Computed values

formula; system; method; result
ZnO (wurtzite); (0001) film with εxx = εyy = 0% in the film plane, all dipoles reversed together via the layered hexagonal structure; DFT (LDA); Ps along c (ΔP/2) 88.1 μC cm⁻²
wurtzite GaN with B on 20.8% of the cation sites; stress-free, one quasi-random Ga38B10N48 cell, uniform polarization reversal through the layered hexagonal structure; r2SCAN+rVV10; "Ps along c (ΔP/2) 143.4 μC cm⁻²; average anion displacement relative to the cations 1.219 angstrom; average effective charge carried by an anion during switching -2.95 e"
wurtzite AlN with Y on 50% of the cation sites; stress-free, one quasi-random Al24Y24N48 cell, uniform polarization reversal through the layered hexagonal structure; DFT (LDA); Ps along c (ΔP/2) 82.3 μC cm⁻²
wurtzite Al0.75Sc0.25N with Ga on 33.3% of the cation sites; stress-free, one quasi-random Al20Ga16Sc12N48 cell, uniform polarization reversal through the layered hexagonal structure; DFT-PBEsol; Ps along c (ΔP/2) 120.0 μC cm⁻²